Task: estimate the r²SCAN result for Li on Mg's site next to Sc on Mg's site in MgO (Fm-3m) (charge 0) (remark: such values missed their lab check, which had only other elements).
Answer: average change in magnesium 2p binding energy from its perfect-crystal value for 3 atoms 3.8 Å from the defect center (initial-state approximation) -0.13 eV and initial-state Mg 2p core-level shift ΔEB with respect to the perfect crystal for the atom at 4.3 Å from the defect centre -0.14 eV